DFT results

Q: What does DFT-r2SCAN give for BaPdH (Cmcm)?
A: The cell volume per atom is 23.5 Å³/atom.